Calculated properties

| Crystal | System | Functional | Remark | 14N isotropic hyperfine interaction at the main spin-bearing atom, charge state +4 [MHz] |
|---|---|---|---|---|
| an O vacancy with added N near the interface of amorphous SiO2 on amorphous InGaZnO4 | 1.2 Å into the amorphous InGaZnO4 from interface 2 | HSE06 | one site in one model; the defect moves or rebonds away from this site; this method missed its lab check | 52.0 |